According to SCAN, ordered K₀.₅Na₀.₅NbO₃ (R3) (remark: doubtful) has a reciprocal of the direction-averaged inverse hole effective mass of 1.881 m0.
As measured, AuCs (Pm-3m) at ambient pressure has an optical gap of 2.5 eV (strong excitonic absorption threshold, weaker absorption at lower energies, optical absorption). At the GLLB-SC level, B2 AuCs (at p = 1 GPa) shows a calculated bandgap of 2.81 eV.
According to LDA, MgCd₄ZnTe₆ (magnesium cadmium zinc telluride) (Cm) has a calculated bandgap of 0.78 eV.
According to SevenNet-0+D3(BJ) (machine-learned potential), O₂Si (I4₁/amd) (ε_[100] = -2.4%, uniaxial) has a strain energy per atom of 6.453 meV per atom and a σ (uniaxial, tension positive) of -10.07 GPa.